Calculated properties

## hydroxylated β-Ga2O3(010), with 5.8 terminal OH and 5.8 bridging OH per nm², recoil ejection of H from the surface, 5.703 eV primary knock-on atom H in the topmost position, 1 H–O bond to the slab, directed along the normal toward vacuum, 1.37 nm² cell, 0 K, one simulation
r2SCAN molecular dynamics results
sphere-integrated magnetic moment on the H after 1.79 fs: 0.00 μ_B
sphere-integrated magnetic moment on the H after 4.55 fs: 0.28 μ_B
sphere-integrated magnetic moment on the H after 9.21 fs: 0.35 μ_B
sphere-integrated magnetic moment on the H after 15.95 fs: 0.38 μ_B
sphere-integrated magnetic moment on the H after 23.96 fs: 0.38 μ_B

## AlN(10-10) with NH2 on all top-layer Al sites and H on all top-layer N sites, one per site, recoil ejection of H from the surface, 5.518 eV primary knock-on atom H in the topmost position, 1 H–N bond to the slab, directed along the normal toward vacuum, 0.93 nm² cell, 0 K, one simulation
r2SCAN molecular dynamics results
sphere-integrated magnetic moment on the H after 1.77 fs: 0.00 μ_B
sphere-integrated magnetic moment on the H after 4.25 fs: 0.21 μ_B
sphere-integrated magnetic moment on the H after 9.01 fs: 0.34 μ_B
sphere-integrated magnetic moment on the H after 15.47 fs: 0.37 μ_B
sphere-integrated magnetic moment on the H after 22.55 fs: 0.38 μ_B